Sr3Ca2Ga2 (space group C2/m) by r2SCAN => net magnetic moment 0.0 μB per atom
Ti3CAs (space group Cmcm) by r2SCAN => mean interband ε2 from 800 to 2500 nm 34
CoNi3Al4 (space group P4/mmm) by r2SCAN => wavelength (dip in reflectance) 520 nm, reflectance (dip in reflectance) 34 %
C4H3NO3 (space group P21/c) by r²SCAN+rVV10 => elastic constant (C11) 23.1 GPa, elastic constant (C12) 20.8 GPa, elastic constant (C13) 10.1 GPa, elastic constant (C22) 27.7 GPa, elastic constant (C23) 14.2 GPa, elastic constant (C33) 45.2 GPa
V6AuSi (space group Pm-3) by r2SCAN => nearest neighbours (V–V) 2.32 Å, nearest neighbours (V–Si) 2.65 Å, nearest neighbours (V–Au) 2.68 Å
CaPtGe2 (space group Immm) by r2SCAN => unscreened plasma energy of free electrons 3.70 eV, least unscreened plasma energy over polarisations 2.57 eV, lowest plasmon 15.74 eV, sunlight absorbed by an opaque piece 47 %, daylight through a 10 nm film 30 %, width of hyperbolic range 0.00 eV
BaRh2In3 (space group Cmcm) by r2SCAN => states at the Fermi level per eV per atom of its element (Ba 5d) 0.51, states at the Fermi level per eV per atom of its element (Rh 4d) 0.49, states at the Fermi level per eV per atom of its element (In 5s) 0.029, states at the Fermi level per eV per atom of its element (In 5p) 0.32
BaAg2TiF8 (space group P2/m) by r2SCAN => hole mass (along b) 3.8 m_e, hole mass (at 12° from the normal to the ab plane) 16 m_e, hole mass (at 12° from a) 50 m_e
VNiRhPt (space group I-4m2) by r2SCAN => largest spin moment within a sphere 0.55 μB
Tl2TeI6 (space group P2_1/c) by r²SCAN+rVV10 => distance to the next valence band 0.02 eV
C10H13ClN3O3P (space group P-1) by r²SCAN+rVV10 => formation energy -0.3 eV per atom
RbYVCl6 (space group P-31c) by r²SCAN+U+rVV10 => mean Bader charge (Rb) 0.89 e, mean Bader charge (Y) 2.19 e, mean Bader charge (V) 1.45 e, mean Bader charge (Cl) -0.75 e
CsRbCdH4 (space group Cmcm) by r²SCAN shifted to the HSE06 gap => refractive index at long wavelengths 1.70, electronic permittivity 2.91, refractive index at 589 nm 1.75, birefringence at long wavelengths 0.004, birefringence at 589 nm 0.004, Abbe number 20
MgCr4S8 (space group R3m) by r2SCAN => bulk modulus 61 GPa
CsVMo2O8 (space group P-3m1) by r²SCAN+U shifted to the HSE06 gap => refractive index at long wavelengths 1.88, electronic permittivity 3.55, refractive index at 589 nm 1.94, birefringence at long wavelengths 0.017, birefringence at 589 nm 0.036, onset of direct absorption at 1 per μm 2.93 eV
Sr2CdO2Br2 (space group C2/m) by r2SCAN => electron density of states mass 0.39 m_e, effective density of conduction states at 300 K 6.2e+18 per cm³, distance to the next conduction band 2.04 eV, hole mass 2.7 m_e, hole density of states mass 5.8 m_e, effective density of valence states at 300 K 3.5e+20 per cm³